Formula & Case & Method & Remark & per-cell infrared absorption intensity for light polarized normal to the surface [km/mol] \\
\hline
hydroxylated (101) face of α-cristobalite SiO2 with 4.9 OH nm⁻² present as single silanols & band of the Si-O stretch of OH bonded to Al and Si (one mode per cell) at the reacting site before the step Al-O-H* + HfCl4 → Al-O-HfCl3* + HCl (earlier: AlMe3 monomer binds at O-H and loses Me as CH4, then H2O replaces the grafted group's Me with OH, releasing CH4 (twice)), simulation cell of 1.6 nm² & rev-vdW-DF2 & not checked against measurements; less sure, as it couples to atoms that were held & 17 \\